First-principles data

compound, space group, case, functional, result
ordered In0.5Ga0.5S0.5Te0.5, "Pmn21, No. 31", "(100) facet, 8.2 Å film", DFT (PBE), conduction band minimum below the vacuum level 4.88 eV
TlIn, "R-3m, No. 166", "(11-20) facet, 7.0 Å film", LDA (VWN), density of electronic states g(E) within roughly 0.2 eV on either side of the Fermi level 0.514 states/eV per atom